Computed values

Compound & Space group & System & Method & Remark & Result & expt. \\
\hline
In$_2$S$_3$ & Cc & -1.5% [010] uniaxial strain & CAM-B3LYP & - & calculated band gap E$_g$ 5.38 eV & unstrained In2S3 (β, I41/amd): band gap = 2.1 eV (indirect) \\
Pb$_2$CGe & R3m & +1.5% [0001] uniaxial strain & r2SCAN & - & lattice parameter along the a axis 4.076 Å; lattice parameter c 21.18 Å; mass density 8.157 g/cm³; average nearest-neighbor distance 2.433 Å; minimum first-shell distance around C 2.306 Å; largest C–ligand distance in the first coordination shell 2.450 Å & - \\
Mn$_3$Pd$_{11}$ & C2/m & - & SevenNet-l3i5 (machine-learned potential) & - & bulk modulus 116 GPa & - \\
Fe3CoCr8O16 & P-4m2 & - & r2SCAN & - & maximum local spin moment 3.590 μB & - \\
CdSnBi$_2$ & Fm-3m & P = 6 GPa & PBEsol & - & mean atomic volume 25.2 Å³ per atom & - \\
FeNbF$_6$ & Fm-3m & ferromagnetic (001) planes stacked antiferromagnetically & vdW-DF2 & doubtful: it includes the strain energy of another functional's geometry & energy difference E − E(FM start) 76.45 meV per Fe atom & - \\
CuCo$_2$CrO$_4$ & C2/m & under biaxial strain of +2.4% in the (001) plane & PET-OMat-S (machine-learned potential) & - & energy relative to the unstrained structure 11.12 meV atom⁻¹; average in-plane stress (σ$_{xx}$ + σ$_{yy}$)/2 (tensile > 0) 7.104 GPa & - \\
Ta$_3$W$_3$Cr$_2$ & Immm & - & MACE-MPA-0 (machine-learned potential) & - & bulk modulus 291 GPa & - \\
Zr$_2$Fe$_2$GeSb & I-42d & ferromagnetic (001) planes stacked antiferromagnetically & LDA & - & net magnetization 0.00 Bohr magnetons per atom & - \\
Rb$_3$NbO$_4$ & I-42m & under biaxial strain of +4.5% in the (100) plane & r2SCAN & doubtful & harmonic average of the effective mass of holes over crystal directions 4.117 m₀ & - \\
RhNi6Au & P4/mmm & - & r2SCAN & - & N(E) within ~0.2 eV of E$_F$ 1.090 states/eV per atom; spin polarization near the Fermi level -72.30 %; maximum local spin moment 0.934 μB & - \\
Co$_7$Ni$_5$ & Pmm2 & +2% [001] uniaxial strain & HSE06 & doubtful: the cell isn't fully relaxed & calculated band gap E$_g$ 0.00 eV & - \\
FeV$_2$S$_6$ & C2/m & - & MS0 & doubtful & N(E) within ~0.2 eV of E$_F$ 0.278 states/eV per atom & - \\
La2C2As4ClF & Pm & - & r2SCAN & - & formation enthalpy -0.80 eV per atom & - \\
PuGe$_3$ & P4/mmm & - & PBEsol & - & N(E) within ~0.4 eV of E$_F$ 1.191 states/eV per atom; maximum local spin moment 4.556 μB & - \\
C$_6$At$_6$ & P2$_1$/c & - & r2SCAN+D3(BJ) & - & mean atomic volume 26.8 Å³ per atom & - \\